zinc-blende GaAs (space group F-43m), Be on Ga's site next to S on As's site, charge 0
functional: r2SCAN meta-GGA
Bader charge of As (mean over 3 atoms 2.9 Å from the defect's centre): -0.92 e
Bader charge of Ga (mean over 3 atoms 3.1 Å from the defect's centre): 0.75 e
Bader charge of Ga (mean over 6 atoms 4.1 Å from the defect's centre): 0.66 e
Bader charge of Ga (mean over 2 atoms 5.0 Å from the defect's centre): 0.67 e
Bader charge of As (mean over 2 atoms 5.0 Å from the defect's centre): -0.67 e